{"compound": "Cd2SSe", "space_group": "R3m", "method": "DFT (PBEsol)", "hole mass (harmonic mean over directions) [m_e]": 0.190}
{"compound": "trigonal Bi₅SbSe₂Te₇", "space_group": "P3m1", "method": "GFN1-xTB (tight binding)", "remark": "without LO-TO splitting", "top optical phonon [cm-1]": 220}
{"compound": "HfSe2", "space_group": "P21/c", "system": "+2% biaxial strain in the (100) plane, other dimensions held", "method": "r2SCAN meta-GGA", "remark": "doubtful", "mean electronic relative permittivity": 11.11, "long-wavelength refractive index (mean over directions)": 3.332, "lab value": "unstrained HfSe2 (CdI2 type, P-3m1): electronic permittivity = 8.05 (in the basal plane, 298 K, infrared reflectance); unstrained HfSe2 (P-3m1): refractive index = 2.84"}
{"compound": "rhombohedral ordered AlAs₀.₅Sb₀.₅", "space_group": "R3m", "system": "(0001) plane strained biaxially by +1.6%", "method": "r2SCAN meta-GGA", "computed band gap [eV]": 0.68}